First-principles data

Pt3Mo on amorphous HfO2 | r2SCAN (remark: a learned potential made the glass) | work function of the parted electrode 4.889 eV | unrelaxed work of separation 1.799 J/m²
crystalline HfV–a-HfSiO4 interface, with 2 interfacial O atoms per nm² | r2SCAN (remark: a learned potential made the glass) | work function of the parted electrode 3.750 eV | unrelaxed work of separation 2.598 J/m²
crystalline ZrC–a-HfO2 interface, with 7 interfacial O atoms per nm² | r2SCAN (remark: a learned potential made the glass) | work function of the parted electrode 4.930 eV
crystalline W–a-ZrO2 interface, with 7 interfacial O atoms per nm² | r2SCAN (remark: a learned potential made the glass) | work function of the parted electrode 5.654 eV | unrelaxed work of separation 3.057 J/m²
NiY–a-Al2O3 interface | r2SCAN (remark: a learned potential made the glass) | work function of the parted electrode 2.910 eV | unrelaxed work of separation 2.709 J/m²
largely disordered Ca3Pb–a-ZrO2 interface, with 2 interfacial O atoms per nm² | r2SCAN (remark: a learned potential made the glass) | work function of the parted electrode 3.157 eV | unrelaxed work of separation 3.938 J/m²
crystalline Mo3Ru–a-ZrO2 interface, with 4.5 interfacial O atoms per nm² | r2SCAN (remark: a learned potential made the glass) | work function of the parted electrode 5.208 eV | unrelaxed work of separation 3.531 J/m²
crystalline HfTa–a-HfSiO4 interface, with 7 interfacial O atoms per nm² | r2SCAN (remark: a learned potential made the glass) | work function of the parted electrode 4.094 eV | unrelaxed work of separation 2.207 J/m²
crystalline HfAlC2–a-HfO2 interface, with 4.5 interfacial O atoms per nm² | r2SCAN (remark: a learned potential made the glass) | work function of the parted electrode 5.245 eV
crystalline Ni3Al on amorphous HfSiO4 | r2SCAN (remark: a learned potential made the glass) | work function of the parted electrode 4.778 eV | unrelaxed work of separation 1.069 J/m²
crystalline Ta3Pt–a-Al2O3 interface, with 2 interfacial O atoms per nm² | r2SCAN (remark: a learned potential made the glass) | work function of the parted electrode 4.694 eV | unrelaxed work of separation 3.019 J/m²
crystalline Ta3Be–a-HfO2 interface | r2SCAN (remark: a learned potential made the glass) | work function of the parted electrode 4.136 eV | unrelaxed work of separation 3.616 J/m²